First-principles data

Zr(NMe2)4 adsorbed on hydroxylated monoclinic HfO2(001), with 7.6 bridging OH per nm² (coverage 0.95 per nm², reacted: ZrC8H26N4 (with H2 from the surface, on O)) was studied in r²SCAN+rVV10 (remark: not checked against measurements; other products may be lower), where its reactive adsorption energy from the gas (negative if exothermic) equals -3.03 eV.

The band of the O-H stretch of hydrogen-bonded OH bonded to two Al (mixed with the O-H stretch of weakly hydrogen-bonded OH bonded to two Al; one mode per cell) at the reacting site after the step O-H* + SiH2Cl2 → O-SiH2Cl* + HCl on hydroxylated α-Al2O3(0001), with 15.3 bridging OH per nm² (1.4 nm² cell) was studied in GGA-PBEsol (remark: such values missed their lab check in r2SCAN+rVV10; the product may have lower forms), where its harmonic wavenumber equals 3621 cm-1.

Within harmonic transition-state theory on rev-vdW-DF2, the reaction Hf(MeCp)2(NH)* → Hf(MeCp)(NH)* + (MeCp)* on Hf/N-terminated HfN(100) (remark: this method missed its lab check on barriers) is found to have a log10 of the backward rate constant in s⁻¹ (300 °C, per site at unit coverages) of 8.9.

the gas-phase ion-pair formation e⁻ + La(SiMe3)Cl2 → LaCl2⁻ + SiMe3⁺ + e⁻ was studied in PBE0-D3(BJ)//ωB97X-D3(BJ) (remark: not checked against measurements), where its thermochemical threshold energy at 0 K equals 7.37 eV.